Calculated properties

At the HSE06//r²SCAN+rVV10 level, the reaction HBr(g) → HBr(surface, split or whole) on initially bare amorphous Al2O3, after adsorbing 2.7 HBr per nm² (1.11 nm² cell) (remark: not checked against measurements; a rebuilt layer, which a real surface needn't reach; one patch of a glass that a learned potential made) shows a mean differential reaction energy over the range from zero to this coverage of -1.76 eV and a mean reaction energy between 0.9 nm⁻² and this coverage of -1.48 eV.

At the r²SCAN+rVV10 level, the reaction H(surface) + HBr(g) → Br(surface) + H2(g) on diamond(100)-(2×1), with one H on each dimer atom, after replacing 1.0 H per nm² by Br (1.01 nm² cell) (remark: this method missed its lab check on metals) shows a mean differential reaction energy over the range from zero to this coverage of 0.52 eV.

According to r²SCAN+rVV10, the reaction H(surface) + HF(g) → F(surface) + H2(g) on Ge(100)-(2×1), with one H on each dimer atom, after replacing 1.6 H per nm² by F (1.28 nm² cell) (remark: this method missed its lab check on metals) has a mean differential reaction energy over the range from zero to this coverage of -0.39 eV and a mean reaction energy between 0.8 nm⁻² and this coverage of -0.38 eV.

According to r²SCAN+rVV10, the reaction O(surface) + 1/2 S2(g) → S(surface) + 1/2 O2(g) on initially bare α-MoO3(010), after replacing 0.8 O per nm² by S (1.29 nm² cell) (remark: not checked against measurements; the slab may be too thin) has a mean differential reaction energy over the range from zero to this coverage of 1.55 eV.

At the HSE06//r²SCAN+rVV10 level, the reaction 1/2 Cl2(g) → Cl(surface) on Cl-covered 4H-SiC(11-20) (bare starting surface, 3.7 Cl nm⁻²) (1.07 nm² cell) (remark: r2SCAN+rVV10 missed its lab check on metals) shows a mean differential reaction energy over the range from zero to this coverage of -2.11 eV and a mean reaction energy between 1.9 nm⁻² and this coverage of -2.09 eV.

At the RPBE//r²SCAN+rVV10 level, the reaction 1/2 O2(g) → O(surface) on O/Rh(111) with 1.3 O atoms nm⁻² adsorbed on the originally clean surface (0.75 nm² cell) (remark: r2SCAN+rVV10 missed its lab check; its electronic state is in doubt; r2SCAN+rVV10's magnetism here may be an artefact) shows a mean differential reaction energy over the range from zero to this coverage of -1.74 eV.

At the HSE06//r²SCAN+rVV10 level, the reaction HCl(g) → HCl(surface, split or whole) on initially clean amorphous InGaZnO4 after adsorption of 7.7 HCl/nm² (1.16 nm² cell) (remark: not checked against measurements; a rebuilt layer, which a real surface needn't reach; one patch of a glass that a learned potential made) shows a mean reaction energy between 6.0 nm⁻² and this coverage of -0.84 eV.

According to RPBE//r²SCAN+rVV10, the reaction I(g) → I(surface) on initially bare InP(110), after adsorbing 2.7 I per nm² (1.47 nm² cell) (remark: r2SCAN+rVV10 missed its lab check on metals; a rebuilt layer, which a real surface needn't reach) has a mean differential reaction energy over the range from zero to this coverage of -1.92 eV.

According to RPBE//r²SCAN+rVV10, the reaction H2S(g) → S(surface) + H2(g) on S/Au(100) with 5.9 S atoms nm⁻² adsorbed on the originally clean surface (1.34 nm² cell) (remark: r2SCAN+rVV10 missed its lab check; a rebuilt layer, which a real surface needn't reach) has a mean differential reaction energy over the range from zero to this coverage of -0.03 eV.

According to r²SCAN+rVV10, the reaction 1/2 O2(g) → O(surface) on O/Ag(111) with 27.8 O atoms nm⁻² adsorbed on the originally clean surface (0.86 nm² cell) (remark: this method missed its lab check; a rebuilt layer, which a real surface needn't reach; the slab may be too thin) has a mean differential reaction energy over the range from zero to this coverage of -0.41 eV and a mean reaction energy between 20.9 nm⁻² and this coverage of -0.17 eV.

At the RPBE//r²SCAN+rVV10 level, the reaction 1/2 H2(g) → H(surface) on H/Mo(100) with 15.2 H atoms nm⁻² adsorbed on the originally clean surface (0.79 nm² cell) (remark: r2SCAN+rVV10 missed its lab check; r2SCAN+rVV10's magnetism here may be an artefact) shows a mean differential reaction energy over the range from zero to this coverage of -0.48 eV and a mean reaction energy between 10.1 nm⁻² and this coverage of -0.44 eV.

At the rev-vdW-DF2//r²SCAN+rVV10 level, the reaction O(surface) + F2(g) → 2 F(surface) + 1/2 O2(g) on initially bare rutile GeO2(110), after replacing 2.8 O per nm² by 2 F each (1.07 nm² cell) (remark: not checked against measurements; sensitive to the slab's thickness) shows a mean differential reaction energy over the range from zero to this coverage of -4.26 eV.

According to RPBE//r²SCAN+rVV10, the reaction F(g) → F(surface) on Ir(111)-O(2×2) at θ_O = 1/4 ML in fcc sites, after 15.7 nm⁻² of F adsorb (1.02 nm² cell) (remark: r2SCAN+rVV10 missed its lab check; a rebuilt layer, which a real surface needn't reach) has a mean differential reaction energy over the range from zero to this coverage of -2.73 eV.

At the r²SCAN+rVV10 level, the reaction O(surface) + 2 HF(g) → 2 F(surface) + H2O(g) on fluorinated m-ZrO2(001) (7.5 bridging F nm⁻²) after exchange of 5.6 O nm⁻² for 2 F apiece (1.07 nm² cell) (remark: not checked against measurements) shows a mean differential reaction energy over the range from zero to this coverage of -1.58 eV and a mean reaction energy between 3.7 nm⁻² and this coverage of -1.24 eV.

According to RPBE//r²SCAN+rVV10, the reaction N(surface) + H2O(g) + 1/2 H2(g) → O(surface) + NH3(g) on initially bare ZrN(100), after replacing 4.8 N per nm² by O (0.84 nm² cell) (remark: not checked against measurements) has a mean differential reaction energy over the range from zero to this coverage of -0.20 eV and a mean reaction energy between 2.4 nm⁻² and this coverage of -0.13 eV.